DFT results

monoclinic Ag3Au2Sn in C2, No. 5 | WC (remark: doubtful: it includes the strain energy of another functional's geometry) | mixing enthalpy with respect to R32 Au5Sn and R32 Ag5Sn: -30.94 meV atom⁻¹